DFT results

Compound & Space group & System & Theory & Remark & Substitution energy [eV] \\
\hline
InBr & Cmcm & Cl substituting for Br, 1 in 12 & rev-vdW-DF2 & - & -0.15 \\
C1 Hf1 N2 Ti2 & P-3m1, no. 164 & titanium-site bismuth, 1 out of 8 & MACE-MPA-0 (machine-learned potential) & - & 7.87 \\
ordered Ge$_{0.125}$Si$_{0.875}$ & Pmm2, no. 25 & germanium-site antimony, 1 out of 4 & PBEsol & - & 0.89 \\
Mo1 S2 Se6 W3 & P3m1, no. 156 & sulfur-site chlorine (next to 3 Mo), 1 out of 6 & PET-OMat-S+D3(BJ) (machine-learned potential) & - & 0.49 \\
TiMoN2 & P63/mmc & W substituting for Mo, 1 in 8 & PET-MAD-S 1.6 (machine-learned potential) & - & 0.30 \\
ordered WSe$_{0.25}$Te$_{1.75}$ & P3m1, no. 156 & tungsten-site niobium (site 2 of 4), 1 out of 12 & MACE-MPA-0 (machine-learned potential) & doubtful: it includes the strain energy of another functional's geometry & -1.00 \\
germanium & P4$_3$2$_1$2, no. 96 & substitutional silicon atom (site 1 of 2), 1 out of 24 & PBEsol & doubtful & 0.21 \\
SiC & Cmc21 & B substituting for C (site 1 of 2), under +2% of biaxial strain in the (11-20) plane, 1 in 16 & PBEsol & - & 1.86 \\
C1 N3 Ta2 W2 & P3m1, no. 156 & nitrogen-site oxygen (next to 6 W), 1 out of 12 & PBEsol & - & 0.47 \\
β-NaFeO2-type magnesium silicon nitride & - & nitrogen-site sulfur (site 1 of 2), 1 out of 16 & MACE-MPA-0 (machine-learned potential) & - & 1.96 \\
aluminum nitride & - & nitrogen-site carbon, 1 out of 24 & PBE & - & 4.64 \\
Cd1 Hg1 S1 Se1 & R3m, no. 160 & mercury-site indium, (0001) biaxial strain ε$_∥$ = -1.5% (ordered-cell indexing), 1 of 7 sublattice sites & SevenNet-0+D3(BJ) (machine-learned potential) & - & -1.18 \\
HfZrS2Se2 & Pm & Br substituting for Se (next to 2 Hf and 1 Zr), 1 in 8 & PET-OMAD-S+D3(BJ) (machine-learned potential) & - & -0.78 \\
B2 YZn & Pm-3m & Cu substituting for Zn, 1 in 16 & PBEsol & - & 0.31 \\
S4 Ta1 W1 & - & tantalum-site lanthanum in a sheet, 1 out of 6 & PBEsol & - & 1.60 \\
Ag1 Cu2 Sn1 & P-6m2, no. 187 & tin-site indium, 1 out of 8 & LDA & doubtful: it includes the strain energy of another functional's geometry & -0.03 \\
Ge2 N4 Si1 & I-42d, no. 122 & nitrogen-site sulfur, 1 out of 16 & MACE-MPA-0 (machine-learned potential) & - & 2.06 \\
B11 ZrAg & - & silver-site gold, 1 out of 16 & optB86b-vdW & doubtful: it includes the strain energy of another functional's geometry & -0.92 \\
Li4MgHg2Ge & R3m & Pb substituting for Hg (8-fold site), 1 in 8 & r2SCAN & doubtful: it includes the strain energy of another functional's geometry & 0.22 \\
C1 Ge1 Si2 & P3m1, no. 156 & carbon-site nitrogen, 1 out of 9 & r2SCAN & doubtful: it includes the strain energy of another functional's geometry & 0.18 \\
chalcopyrite CdSiAs2 & I-42d & Zn substituting for Cd, 1 in 8 & r2SCAN & - & -0.12 \\
Hf1 Nb1 S4 & P-3m1, no. 164 & niobium-site vanadium, 1 out of 4 & PBE+D3(BJ) & doubtful & 0.71 \\
Al2 Ir1 & P4/mmm, no. 123 & aluminum-site zinc, 1 out of 16 & SevenNet-l3i5 (machine-learned potential) & - & 0.27 \\
Ge2 O6 Sn1 & C2/c, no. 15 & tin-site antimony, 1 out of 4 & r²SCAN+rVV10 & doubtful: it includes the strain energy of another functional's geometry & 2.28 \\
ordered CdS$_{0.8}$Se$_{0.2}$ & Cm, no. 8 & cadmium-site indium (site 3 of 5), 1 out of 15 & WC & doubtful: it includes the strain energy of another functional's geometry & 0.77 \\
InGaPAs & R3m & Ge substituting for As (next to 4 Ga), 1 in 8 & PBEsol & - & 1.00 \\
Ge7Si3 & Cm & B substituting for Si (site 2 of 3), 1 in 9 & PBE & - & 0.93 \\
costibite (cobalt antimony sulfide) & - & cobalt-site iron, 1 out of 8 & r2SCAN & doubtful: it includes the strain energy of another functional's geometry & 0.66 \\
RuO2 & P42/mnm & Cl substituting for O, 1 in 16 & SevenNet-0 (machine-learned potential) & - & 1.78 \\
Cu1 Li1 O6 Os2 & R32, no. 155 & copper-site tin, 1 out of 4 & PBE & doubtful & -0.60 \\
ordered W$_{0.25}$Mo$_{0.75}$S$_2$ & Pmm2, no. 25 & molybdenum-site rhenium (site 3 of 3), 1 out of 6 & PBE+D3(BJ) & - & 1.89 \\
A-type lanthanum oxide & - & lanthanum-site zirconium, 1 out of 12 & PET-OMat-S+D3(BJ) (machine-learned potential) & - & 1.21 \\